{"formula": "BaKSF", "sg": "#129", "xc": "LDA", "static relative permittivity": 11.9}
{"formula": "In3AlP4", "sg": "#215", "xc": "PBEsol", "remark": "doubtful", "static relative permittivity": 13.0}
{"formula": "Be2SeTe", "sg": "#122", "case": "(100) biaxial strain, ε = +0.75%", "xc": "PBEsol", "static relative permittivity": 8.4}
{"formula": "Mg2Cd3Se3S2", "sg": "Cm", "xc": "PBEsol", "static relative permittivity": 8.9}
{"formula": "AuKCsCl", "sg": "#160", "xc": "r²SCAN", "static relative permittivity": 5.8}
{"formula": "MgCaK2As2", "sg": "#115", "xc": "PBEsol", "remark": "doubtful", "static relative permittivity": 12.8}
{"formula": "HgMgNa2F6", "sg": "#146", "xc": "r²SCAN", "static relative permittivity": 6.3}
{"formula": "NaLaTe2", "sg": "R-3m", "xc": "r2SCAN+D3(BJ)", "static relative permittivity": 13.8}